Computed values

formula; symmetry; theory; remark; density of states within about 0.4 eV of the Fermi level [states/eV per atom]
Y3Ni6Si2; Im-3m, #229; DFT (PBEsol); doubtful: the average over energy may be far from the value at the Fermi level itself, and can even change the other way; 0.778
Pb7SiC8; P3m1, #156; rSCAN; -; 0.202